{"formula": "OH-terminated α-cristobalite SiO₂(101) bearing 4.9 single Si–OH groups per square nanometer", "case": "Sb atom (in Cl2Sb; bonded to 2 Cl, and to O of the surface) of the adsorbed product of the step O-H* + SbCl3 → O-SbCl2* + HCl, coverage 0.61 per nm²", "xc": "r2SCAN on r2SCAN+rVV10 geometries", "remark": "the product may have lower forms; less sure, as electrons probably drifted into a level that the hole pulls down", "Q_Bader of Sb (final state, incl. core-hole charge) [e]": 2.12, "increase in the adsorbate's Bader electron population with the core hole (an overestimate of the charge transfer)": 0.26}
{"formula": "NbC", "sg": "Fm-3m", "case": "Sb_{Nb} center", "xc": "r²SCAN", "QTAIM atomic charge q(Sb) [e]": 1.78, "local magnetic moment on Sb [μB]": 0, "trace of the relaxation volume tensor [Å³]": 4.8, "closest Sb-C contact [Å]": 2.25}
{"formula": "diamond-cubic Ge", "sg": "Fd-3m", "case": "Al_{Ge}-Sb_{Ge}, at the measured lattice, charge 0, atom: Sb with 3 Ge at 2.61 Å and 1 Al at 2.63 Å, part of the defect", "xc": "r²SCAN", "net Bader charge on Sb in the ground state [e]": -0.38}
{"formula": "an extra Sb atom in amorphous La2O3", "case": "charge +5, mean over cells' lowest sites", "xc": "r²SCAN", "remark": "a learned potential made the glass; charge or spin leaves the guest in some cells; an electronic state is unsure", "Bader effective charge of Sb, positive for electron loss [e]": 2.60, "net spin magnetization [μB]": 0.7}
{"formula": "RuTi", "sg": "Pm-3m", "case": "Sb_{Ru} center", "xc": "r²SCAN", "QTAIM atomic charge q(Sb) [e]": -0.97, "local magnetic moment on Sb [μB]": 0, "trace of the relaxation volume tensor [Å³]": 7.6, "closest Sb-Ti contact [Å]": 2.76, "closest Sb-Ru contact [Å]": 3.05}
{"formula": "NbN", "sg": "P-6m2", "case": "Sb migration by the interstitial mechanism", "xc": "r²SCAN", "Q_B(Sb, TS) from Bader charge analysis [e]": 0.24, "μ(Sb) at the transition state [μB]": 0, "relaxation volume at the saddle point [Å³]": 32.4, "nearest antimony-nitrogen distance at the transition state [Å]": 2.05, "nearest antimony-niobium distance at the transition state [Å]": 2.38}
{"formula": "interstitial Sb in amorphous TiN", "case": "relaxed from the largest voids, mean over sites", "xc": "r²SCAN", "remark": "a learned potential made the glass", "net Bader charge on Sb in the relaxed resting position [e]": -0.52, "volume assigned to antimony at rest by Bader partitioning of the charge density [Å³]": 25.8, "Sb magnetic moment at the energy minimum [μB]": 0, "separation of the antimony atom from its closest neighbor in the relaxed state [Å]": 2.30}